Simulation summary

Q: What does r²SCAN give for Nb<sub>3</sub>VB<sub>4</sub>O<sub>16</sub> [No. 115]?
A: The density is 5.02 g/cm³, the energy above competing phases is 57 meV/atom and the cohesive energy is 6.59 eV/atom.